Computed values

formula	case	theory	remark	length of the new Cl-Al bond in the product [Å]
α-AlF3(01-12) with one added AlF3 unit	ligand transfer F* + BCl3 → Cl* + BFCl2, which hands Cl to the added Al atom (originally bonded to 5 F; already with 1 Cl in place of as many F), 1.92 nm² cell	r²SCAN+rVV10	-	2.38
fluorinated α-Al2O3(0001), with 15.3 F per nm²	ligand transfer F* + SiCl(CH3)3 → Cl* + SiF(CH3)3, which hands Cl to a top Al atom (originally bonded to 3 O and 3 F), 1.37 nm² cell	r²SCAN+rVV10	a surface atom is also pulled from its site; the product has a lower form	2.05